First-principles data

According to HSE06@PBE, tetragonal hafnium oxide has a calculated band-gap energy of 6.47 eV. Experiment gives HfO2 (phase not stated) a band gap of 6.0 eV. At the GGA-PBE level, S replacing C (site 1 of 4) in tetragonal ordered Hf0.875Zr0.125C (P4/mmm, tetragonal) (6.25% S) shows a lattice constant a of 4.691 angstrom, a c of 9.381 angstrom, a ⟨d_NN⟩ (dopant site, 6-fold coordination) of 2.471 angstrom and a volume change per atom of 2.358 %. According to GGA-PBE, orthorhombic Ti2HfVGe4Si4 (C222, orthorhombic) has a heat of formation of -0.41 eV per atom. According to EAM (force field), the (111) surface of Ta (Im-3m) (4.8 Å film) has a specific surface energy of 2.55 J m⁻². In the lab, Ta (bcc, Im-3m) shows a mean surface energy of 2.8 J/m². At the rVV10 level, a (001)-oriented surface of C49-titanium disilicide (3.6 Å film) shows a vacuum work function of 4.46 eV. When TiSi2 (Fddd) is measured, the work function is 3.95 eV. According to LDA+SOC, a freestanding sheet of bulk Janus 3R-MoSSe (4 layers) (remark: doubtful) has a CBM depth below vacuum of 3.91 eV. At the GGA-PBEsol level, a (10-11)-oriented surface of α-molybdenum diboride (P6/mmm, hexagonal) (8.2 Å film) shows a density of states N(E) averaged over approximately E_F ± 0.2 eV of 0.498 states/eV per atom. At the DFT-LDA level, a neutral S-site vacancy (site 2 of 4) in trigonal WMoS2Se2 (P3m1, trigonal) (36-atom cell) shows a calculated HOMO-LUMO gap of 0.047 eV. According to r²SCAN, neutral Ge on the Se site in orthorhombic ordered GeS0.5Se0.5 (Pmn21, orthorhombic) (32-atom cell, from the pure elements) (remark: doubtful: it includes the strain energy of another functional's geometry) has a formation energy of 2.26 eV. At the GGA-PBEsol level, a (110)-oriented surface of tetragonal MnNiAl2 (P4/mmm, tetragonal) (7.9 Å film) shows a net spin moment of 0.68 Bohr magnetons per atom. At the GGA-PBE level, Nb substituting for Ti (site 2 of 3) in ZrTi3Si4 (Pm) (1 in 12) shows a density of states N(E) averaged over approximately E_F ± 0.4 eV of 0.409 states/eV per atom. At the GGA-PBEsol level, a neutral native O interstitial in delafossite silver gallium oxide (R-3m, rhombohedral) (28-atom cell, from the pure elements) shows a formation energy of 2.07 eV. According to PET-OMat-S (machine-learned potential), a (11-20)-oriented surface of trigonal Ge2SbAuTe5 (P3m1, trigonal) (4.3 Å film) has a specific surface energy of 0.10 J m⁻². According to PET-OMat-S (machine-learned potential), a neutral Nb-site vacancy in trigonal TaNbN (P3m1, trigonal) (27-atom cell, from the pure elements) has a formation energy of 2.16 eV. At the r²SCAN level, tetragonal La2Co2O3Se2 (I4/mmm, tetragonal) (remark: not the ground state) shows a net spin moment of 0.67 Bohr magnetons per atom. At the GGA-PBE level, Li replacing Mg in hexagonal MgFeB4 (P6/mmm, hexagonal) (1 in 4) shows a lattice constant a of 2.987 angstrom, a c of 6.625 angstrom, a ⟨d_NN⟩ (dopant site, 12-fold coordination) of 2.490 angstrom and a volume change per atom of -0.858 %.